## B$_2$SbP (P$\bar{4}$m2)
PET-OMAD-S+D3(BJ) (machine-learned potential) results
formation energy referenced to the F$\bar{4}$3m phases of BSb and BP: 110.5 meV atom⁻¹